Relaxed structures from a DFT study of Co(CH2CHCH2)(CO)3 adsorbed on Co/Si-terminated CoSi2(110)

They can include metastable forms and reference structures, such as a clean host or a free molecule. Learned potentials proposed many of the starting structures, and made any amorphous part.

A slab (C6Co41H5O3Si80), relaxed in rev-vdW-DF2 with the first 72 atoms held:
135
Lattice="13.1029 0 0 -4.3676 12.3535 0 0 0 27.5" pbc="T T F"
Co 0 0 6
Co 6.551 0 6
Si 2.184 0.772 6
Si 8.735 0.772 6
Si 0 2.316 6
Si 6.551 2.316 6
Co 2.184 3.088 6
Co 8.735 3.088 6
Si 4.368 3.861 6
Si 10.919 3.861 6
Si 2.184 5.405 6
Si 8.735 5.405 6
Co -2.184 6.177 6
Co 4.368 6.177 6
Si 0 6.949 6
Si 6.551 6.949 6
Si -2.184 8.493 6
Si 4.368 8.493 6
Co 0 9.265 6
Co 6.552 9.265 6
Si 2.184 10.037 6
Si 8.735 10.037 6
Si 0 11.581 6
Si 6.551 11.581 6
Co 3.276 0 7.891
Co 9.827 0 7.891
Si 5.46 0.772 7.891
Si 12.011 0.772 7.891
Si 3.276 2.316 7.891
Si 9.827 2.316 7.891
Co -1.092 3.088 7.891
Co 5.459 3.088 7.891
Si 1.092 3.861 7.891
Si 7.643 3.861 7.891
Si -1.092 5.405 7.891
Si 5.46 5.405 7.891
Co 1.092 6.177 7.891
Co 7.643 6.177 7.891
Si 3.276 6.949 7.891
Si 9.827 6.949 7.891
Si 1.092 8.493 7.891
Si 7.643 8.493 7.891
Co -3.276 9.265 7.891
Co 3.276 9.265 7.891
Si -1.092 10.037 7.891
Si 5.46 10.037 7.891
Si -3.276 11.581 7.891
Si 3.276 11.581 7.891
Co 0 0 9.783
Co 6.551 0 9.783
Si 2.184 0.772 9.783
Si 8.735 0.772 9.783
Si 0 2.316 9.783
Si 6.551 2.316 9.783
Co 2.184 3.088 9.783
Co 8.735 3.088 9.783
Si 4.368 3.861 9.783
Si 10.919 3.861 9.783
Si 2.184 5.405 9.783
Si 8.735 5.405 9.783
Co -2.184 6.177 9.783
Co 4.368 6.177 9.783
Si 0 6.949 9.783
Si 6.551 6.949 9.783
Si -2.184 8.493 9.783
Si 4.368 8.493 9.783
Co 0 9.265 9.783
Co 6.552 9.265 9.783
Si 2.184 10.037 9.783
Si 8.735 10.037 9.783
Si 0 11.581 9.783
Si 6.551 11.581 9.783
Co -1.085 3.089 11.607
Co 5.474 3.076 11.629
Co 7.649 6.188 11.609
Co -3.28 9.292 11.628
Co -1.116 12.349 11.61
Co 9.851 0.004 11.723
Si 5.432 0.772 11.652
Si 12.047 0.776 11.727
Si 3.263 2.318 11.695
Si 9.825 2.345 11.721
Si 1.11 3.848 11.688
Si 7.656 3.873 11.687
Si -1.129 5.406 11.707
Si 5.469 5.392 11.663
Co 1.07 6.168 11.652
Si 3.258 6.908 11.673
Si 9.835 6.958 11.7
Si 1.058 8.479 11.686
Si 7.636 8.505 11.693
Si -1.091 10.037 11.697
Si 5.465 10.005 11.703
Si 3.282 11.613 11.695
Co 3.285 9.249 11.763
Si -3.317 11.621 11.758
Si 2.002 10.119 13.396
Co 6.48 0.072 13.498
Si -0.022 2.461 13.537
Si 4.386 3.799 13.536
Si 2.197 5.375 13.517
Co 4.372 6.1 13.51
Si -0.028 6.946 13.515
Si 6.562 6.885 13.539
Si 6.572 11.568 13.545
Si 2.26 0.745 13.567
Si 8.762 0.857 13.616
Si 6.573 2.376 13.574
Co 2.184 3.062 13.58
Co 8.752 3.2 13.555
Si 10.997 3.844 13.569
Si 8.661 5.501 13.575
Co 10.881 6.177 13.588
Si 4.449 8.364 13.559
Si -2.264 8.507 13.569
Co -0.066 9.251 13.574
Co 6.62 9.252 13.59
Si 8.77 9.998 13.552
Si -0.077 11.625 13.602
Co 0.009 0.086 13.699
H 3.996 10.938 14.33
C 11.76 0.123 15.219
C 5.041 9.269 15.211
H 6.195 9.338 15.309
C 4.399 10.613 15.292
O 12.855 0.169 15.765
Co 5.623 12.286 15.766
H 4.82 8.588 16.052
H 2.995 11.961 16.211
C 9.469 1.551 16.309
C 3.817 11.259 16.382
O 9.166 2.572 16.75
C 6.291 11.604 17.28
H 3.885 10.845 17.391
O 6.723 11.205 18.268
